## Cs$_{2}$SiP$_{2}$ (space group Ibam, #72)
r2SCAN results
incompressibility: 20 GPa

## LaYGa$_{2}$O$_{6}$ (space group Pmc2$_{1}$, #26)
r2SCAN with the gap of HSE06, with independent particles results
largest principal refractive index in the long-wavelength limit: 2.03
E$_{0}$ (Wemple-DiDomenico model): 10.5 eV

## In$_{3}$Se$_{4}$ (space group P1, #1)
HSE06 results
theoretical direct band gap: 1.38 eV

## SrW$_{2}$O$_{6}$ (space group P1, #1)
r2SCAN+U results
cell volume per atom: 13.2 Å3/atom

## KBa3O2 (space group Pmmn)
r2SCAN, from the optical spectrum results
plasma frequency ω$_{p}$ of the free electrons: 2.27 eV

## ordered CuMg$_{2.5}$Cd$_{1.5}$I$_{9}$ (space group P321, #150)
r2SCAN+rVV10 results
cell volume per atom: 32.9 Å3/atom

## Ag$_{2}$SnS$_{2}$Cl$_{2}$ (space group R$\bar{3}$m, #166)
r2SCAN results
density: 4.59 g/cm3
atomization energy per atom: 2.97 eV atom⁻¹
electronic DOS g(E$_{F}$): 0.427 per eV per atom

## Sc$_{2}$Se$_{2}$S (space group R$\bar{3}$m, #166)
r2SCAN+rVV10 results
E$_{form}$: -1.98 eV atom⁻¹

## LiYS$_{2}$ (space group R$\bar{3}$m, #166)
r2SCAN results
density: 3.25 g/cm3
decomposition energy ΔE$_{d}$ (compound minus competing phases): -46 meV/atom
atomization energy per atom: 5.02 eV atom⁻¹

## Sc$_{2}$Si$_{4}$O$_{11}$ (space group C2/c, #15)
r2SCAN results
net spin moment: 0.00 μ_B/atom

## MoRuB$_{4}$ (space group P$\bar{6}$m2, #187)
r2SCAN results
density: 7.26 g/cm3
decomposition energy ΔE$_{d}$ (compound minus competing phases): 57 meV/atom
atomization energy per atom: 6.44 eV atom⁻¹
electronic DOS g(E$_{F}$): 0.32 per eV per atom

## Li4ZnGa2 (space group R3m)
r2SCAN results
density: 3.78 g/cm3
decomposition energy ΔE$_{d}$ (compound minus competing phases): 17 meV/atom
atomization energy per atom: 2.23 eV atom⁻¹
electronic DOS g(E$_{F}$): 0.20 per eV per atom

## Sn$_{5}$O$_{8}$ (space group P4$_{2}$/m, #84)
r2SCAN results
E$_{form}$: -1.68 eV atom⁻¹

## GeSe(130) slab (space group Cmc2$_{1}$, #36)
r2SCAN+rVV10 results
remark: perhaps lowered by a distortion
surface energy σ: 0.29 J m⁻²

## Mo3C2 (space group C2/m)
LDA results
density: 9.24 g/cm3
decomposition energy ΔE$_{d}$ (compound minus competing phases): 96 meV/atom
electronic DOS g(E$_{F}$): 0.57 per eV per atom

## ZrP$_{2}$O$_{6}$S (space group I$\bar{4}$2d, #122)
r2SCAN+rVV10 results
E$_{form}$: -2.43 eV atom⁻¹

## LiAlSiS$_{4}$ (space group Pc, #7)
r2SCAN results
incompressibility: 34 GPa

## As$_{2}$S(010) slab (space group Cmcm, #63)
r2SCAN+rVV10 results
ionisation energy: 4.66 eV

## Hf$_{3}$Ge (space group P4$_{2}$/n, #86)
r2SCAN, with independent particles results
extinction coefficient k of the film at 365 nm: 2.20
thin-film refractive index (n) at λ = 365 nm: 2.55

## Al$_{2}$GeO$_{5}$ (space group C2/c, #15), temperature: 300
r2SCAN results
phonon thermal conductivity along the c axis at 300 K from r2SCAN Boltzmann transport calculations: 15.87 W/mK

## ordered PtSe$_{0.5}$S$_{0.5}$ (space group P$\bar{4}$m2, #115)
r2SCAN results
density: 10.30 g/cm3
decomposition energy ΔE$_{d}$ (compound minus competing phases): 28 meV/atom

## Ta$_{2}$W$_{2}$Mo$_{2}$C$_{3}$N$_{3}$ (space group Imm2, #44), spin-orbit: if heavy
Ziman's formula (on r2SCAN's electron-phonon coupling, with PBEsol's spin-orbit correction) results
(1/ρ)(dρ/dT) of the phonon-limited resistivity at 300 K in r2SCAN with any SOC correction: 0.465 % per K

## HgCd2ZnSe4 (space group Pmn21), temperature: 300
r2SCAN+rVV10 results
phonon thermal conductivity along the c axis at 300 K from r2SCAN Boltzmann transport calculations: 1.20 W/mK

## LuAlO$_{3}$ (space group P6$_{3}$cm, #185)
r2SCAN results
density: 7.43 g/cm3
decomposition energy ΔE$_{d}$ (compound minus competing phases): 62 meV/atom
atomization energy per atom: 6.84 eV atom⁻¹
observed: LuAlO3 (perovskite, Pnma): density = 8.34 g/cm³ (single crystal)

## Cu6Be7 (space group R-3m)
r2SCAN results
net spin moment: 0.00 μ_B/atom

## K$_{2}$CuZnSb$_{2}$(11$\bar{2}$4) slab (space group P$\bar{6}$m2, #187)
r2SCAN+rVV10 results
work function φ: 3.90 eV

## ZrBeAl (space group P$\bar{6}$m2, #187)
r2SCAN+rVV10, from the optical spectrum results
plasma frequency ω$_{p}$ of the free electrons: 4.41 eV

## ordered Co$_{2}$Sn$_{1.5}$Ge$_{1.5}$Te$_{3}$(10$\bar{1}$1) slab (space group R$\bar{3}$, #148), without spin polarization
r2SCAN results
remark: may be polar
surface energy σ: 0.70 J m⁻²

## Li$_{2}$PdH$_{6}$ (space group Fm$\bar{3}$m, #225)
r2SCAN+rVV10 results
density: 2.88 g/cm3
decomposition energy ΔE$_{d}$ (compound minus competing phases): 47 meV/atom
atomization energy per atom: 2.65 eV atom⁻¹

## HfN (space group P63/mmc), wavelength: 1000, thickness: 10
r2SCAN, for the best-conducting or the mean polarisation results
remark: above a zero of ε1 at 0.40 eV that is too damped to count
lowest plasmon excitation energy (polarization-averaged or polarized along the best-conducting direction): 3.31 eV

## Ca$_{2}$FeMo$_{3}$O$_{12}$ (space group I4$_{1}$/a, #88)
r2SCAN results
cell volume per atom: 12.2 Å3/atom

## MgZnSe2 (space group Pmn21)
a photodiode's simulation (drift-diffusion, with HSE06's gap and AMSET on r2SCAN's bands) results
photodetector bandwidth: 10.51 GHz
bandwidth × quantum efficiency: 10.51 GHz
photocurrent density at saturation: 427.3 A/cm²
quantum efficiency under 248 nm illumination: 100 %